1. tetragonal Ru2Al3 [I4/mmm], He trapped at a vacancy of Al, the lowest of the inequivalent Al sites: PBEsol on rescaled r2SCAN geometries (remark: not checked against measurements) log10 of the vacancy-to-host-atom ratio at which half of the helium is trapped at 100 °C -34.6, log10 of the vacancy-to-host-atom ratio at which half of the helium is trapped at 400 °C -19.5, log10 of the vacancy-to-host-atom ratio at which half of the helium is trapped at 800 °C -12.4
2. tetragonal TiAl [P4/mmm], He trapped at a vacancy of Ti: RPBE on rescaled r2SCAN geometries (remark: not checked against measurements; run without spin, though r2SCAN would give the crystal moments) log10 of the vacancy-to-host-atom ratio at which half of the helium is trapped at 100 °C -33.0, log10 of the vacancy-to-host-atom ratio at which half of the helium is trapped at 400 °C -18.4, log10 of the vacancy-to-host-atom ratio at which half of the helium is trapped at 800 °C -11.6